Simulation summary

Ba2ZrSnO6 in Fm-3m, +1.5% uniaxial strain parallel to [111]
functional: PET-OMAD-S (machine-learned potential)
energy relative to the unstrained cell: 2.105 meV/atom
uniaxial stress, positive in tension: 3.132 GPa

Cd2MnS3 in Imm2, ε = +2.25% along [010], all other strain components zero
functional: CHGNet 0.3.0+D3(BJ) (machine-learned potential)
energy relative to the unstrained cell: 2.070 meV/atom
uniaxial stress, positive in tension: 1.349 GPa

WRh3 in P63/mmc, +2% biaxial strain in the (0001) plane, other dimensions held
functional: SevenNet-l3i5 (machine-learned potential)
energy relative to the unstrained cell: 20.64 meV/atom
mean in-plane stress, positive in tension: 10.81 GPa

VRuO4 in Cmmm, (001)-plane biaxial strain: +1%
functional: CHGNet 0.3.0 (machine-learned potential)
remark: doubtful: it relaxed to a cell whose proportions differ from the given one's by over 8%
energy relative to the unstrained cell: 1.157 meV/atom
mean in-plane stress, positive in tension: 1.483 GPa